Crystal & Space group & Case & Functional & Result \\
\hline
CdSe & F-43m, #216 & [110] tensile deformation with full transverse and shear relaxation & r²SCAN & lowest phonon frequency at 17.5% tensile strain (small-supercell wavevectors, translational modes excluded, negative if imaginary) 0.96 THz \\
Si & P6_3/mmc, #194 & hexagonal-diamond structure, in shear on (10-10) along [-12-10], other stresses relaxed & r²SCAN & minimum phonon frequency over q-points commensurate with a small supercell at a shear strain of 21% (excluding acoustic modes at Γ, imaginary given as negative) 2.58 THz \\